{"formula": "zircon (ZrSiO4)", "case": "La atom occupying a Zr lattice site complexed with a N atom occupying an O lattice site, charge 0, spin 1, about Cs symmetry, nucleus: Zr with 7 O at 2.05 to 2.30 Å and 1 N at 2.29 Å, 2.29 Å from the atom with the most spin", "xc": "PBEsol on HSE06 geometries", "remark": "the ground state is unsure", "quadrupolar coupling constant of ⁹¹Zr [MHz]": -20.5, "spin-up minus spin-down electron count in the atom's Voronoi cell [electrons]": -0.018}
{"formula": "ordinary near-interface O atom in the GeO2/Ge(001) system", "case": "0.6 Å into the amorphous GeO2 from interface 1, total charge +1, reaction: H in a bond of the channel → H on the interface's O", "xc": "HSE06", "remark": "one path at one site in one model; an end point may not be fully relaxed; more than one step, with one saddle converged; not checked against measurements", "reverse barrier [eV]": 2.12}